crystal	space group	case	theory	remark	result
an intermediate of the gas-phase ligand exchange Nb(N(CH3)2)5 + Al(CH3)3 → Nb(N(CH3)2)4(CH3) + Al(N(CH3)2)(CH3)2	-	singlet, with both the old and the new bonds, off the path	ωB97X-D3(BJ)	-	molar entropy at 298 K and 1 bar referenced to the isolated reactants -236.7 J/(mol K); d(Nb–H) of the additional bond between the reactants 2.38 angstrom; Mayer bond order for the additional inter-reactant Nb-H bond 0.12; sum of Hirshfeld atomic charges Σq over the fragment from reactant 1 0.25 e
m-hafnia	-	defect pair of H in an interstitial position and an In-on-Hf substitution, charge -1, spin 1/2, about C1 symmetry, nucleus: O with 4 Hf at 2.12 to 2.28 Å, 2.14 Å from the atom with the most spin	r²SCAN on HSE06 geometries	this charge is never the stable one; the sign means little, as η is near 1	¹⁷O quadrupole coupling constant -0.35 MHz
GaP	F-43m	S on P's site at the P core of the 30° Shockley partial, Burgers vector 1/6⟨112⟩, line along ⟨110⟩, glide plane (111), core structure: glide set, with its core atoms paired along the line, one defect per 15.4 Å of line	r2SCAN	this method missed its lab check in Si; includes the potential of a charged line, which depends on the cell	binding energy to the dislocation (positive = attractive) for a mid-gap Fermi level, charge state -1 at the core and +1 in the bulk 1.18 eV; defect–dislocation binding energy for q = +1, positive for attraction -0.02 eV
reaction Al(iPr-amd)Cl* → AlCl* + iPr-amd* on Al/Cu-terminated θ-CuAl2(101)	-	iPr-amd: N,N'-diisopropylacetamidinate	optB88-vdW//rev-vdW-DF2	this method puts whole depositions too far uphill	reaction energy with each species adsorbed separately 0.51 eV